Calculated properties

## NaC₂O₂ in Immm, #71
HSE06 results
net spin moment: 0.00 μ_B/atom

## Sc2ZrAs2 in P4/mbm
r²SCAN results
remark: the magnetic order is undecided
site magnetic moment (max.): 0.19 μB
J_s: 0.00 T
Fermi-level spin polarization magnitude: 0.0 %
ferromagnetic stabilization energy relative to the lowest competing magnetic order: -1 meV per magnetic atom

## LiZnSbO4 in Imma
TASK results
theoretical TASK lowest direct band gap minus fundamental band gap: 0.06 eV

## ThMn₅ in Amm2, #38
r²SCAN results
remark: the magnetic order is undecided
net spin moment: 0.54 μ_B/atom

## BaSrMnGaO5 in Cm
r2SCAN+U+rVV10 results
enthalpy of formation: -2.60 eV per atom

## Li2BaAg2S3 in P-4m2
HSE06 results
enthalpy of formation: -1.15 eV per atom

## HfTi₂N₃Br₃ in P2₁/m, #11
PBE results
calculated density: 4.59 g/cm3
energy relative to competing phases: 10 meV/atom
E_coh: 5.57 eV per atom

## Ba₃Lu₂O₅Se in P4/mmm, #123
HSE06 results
theoretical E_g^dir: 3.62 eV
calculated density: 7.08 g/cm3
energy relative to competing phases: 8 meV/atom